monoclinic HfO2 (P21/c), interstitial Ru, charge -1, spin 1/2, about C1 symmetry, nucleus: Ru with 4 O at 2.04 to 2.28 Å and 5 Hf at 2.59 to 2.76 Å, part of the defect and with the most spin; r2SCAN on HSE06 geometries (remark: transition-metal guests' couplings missed their lab check; this charge is never the stable one; the orbital term is left out, and may be large); A_iso(¹⁰¹Ru): -104 MHz; axial component b of the ¹⁰¹Ru hyperfine tensor (A∥ = A_iso + 2b): -20.6 MHz